Calculated properties

1. gaseous Si(OMe)3(Me-amd), name: (N,N'-dimethylacetamidinato)trimethoxysilane: ωB97M-V//ωB97X-D3(BJ) (remark: not checked against measurements; the ion is at best metastable) anion vertical detachment energy 0.98 eV
2. gaseous Hf(SiH3)(NMe2)3, name: tris(dimethylamido)(silyl)hafnium: r2SCAN-D4//ωB97X-D3(BJ) (remark: not checked against measurements; the ion is at best metastable) anion vertical detachment energy 0.49 eV
3. gaseous BCl2(NiPr2), name: dichloro(diisopropylamino)borane: PBE0-D3(BJ)//ωB97X-D3(BJ) (remark: not checked against measurements; the ion is at best metastable) anion vertical detachment energy 1.53 eV
4. gaseous Pt(OH)(dmap), name: (1-dimethylamino-2-propoxo)(hydroxo)platinum: B2GP-PLYP-D3(BJ)//ωB97X-D3(BJ) (remark: not checked against measurements; lacks the spin-orbit correction) anion vertical detachment energy 2.00 eV
5. gaseous CoCp(CO)(NMe3), name: carbonyl(cyclopentadienyl)(trimethylamine)cobalt: PBE0-D3(BJ)//ωB97X-D3(BJ) (remark: not checked against measurements) anion vertical detachment energy (the anion is in loosely held pieces) 1.37 eV
6. gaseous WI5, name: tungsten pentaiodide: r2SCAN-D4//ωB97X-D3(BJ) (remark: not checked against measurements; this method's vertical and adiabatic electronic energies are in an impossible order, so at least one is poor; probably a little low, as the bonds to iodine come out too short) anion vertical detachment energy 3.21 eV
7. gaseous MnMe(CO)3, name: tricarbonyl(methyl)manganese: CCSD(T)//ωB97X-D3(BJ) (remark: not checked against measurements; spin-contaminated) anion vertical detachment energy 2.00 eV